Calculated properties

SCAN+rVV10 run on Sn3SiSeO7 (C2) (remark: doubtful: it includes the strain energy of another functional's geometry) finished: enthalpy of mixing ΔH_mix from the C222 end members Sn3SiO8 and Sn3SiSe8 = 175.9 meV/atom